Calculated properties

| formula | space group | method | magnetic moment [μB per atom] |
|---|---|---|---|
| CaNb2As2P | P-3m1 | GGA-PBE | 0.00 |
| LaMgSiB3 | P4/mmm | r²SCAN | 0.00 |